Calculated properties

[LDA] Na3Li3ZnNi2O6 [P31m]: net magnetic moment μ = 0.27 μB per atom